DFT results

When GeF3 in P42/mcm is calculated with DFT (r2SCAN), the distance to the convex hull is 52 meV atom⁻¹, the cohesive energy is 4.01 eV atom⁻¹ and the mass density is 4.47 g/cm³.

We ran DFT (r2SCAN) on Hf3Nb2Sn3 in P63/mcm and found that its reflectance (λ = 450 nm) is 44 %, its reflectance (λ = 550 nm) is 54 %, its reflectance (λ = 633 nm) is 56 % and its reflectance (λ = 650 nm) is 55 %.

We ran r²SCAN+rVV10 on Sr5CaAs4 in Immm and found that its V/N is 35 Å³/atom.

When lithium polonide in Fm-3m is calculated with r²SCAN+rVV10, the occupation n_6p per Po atom is 5.3 and the mean energy of the filled polonium 6p states measured from the valence band edge is -1.45 eV.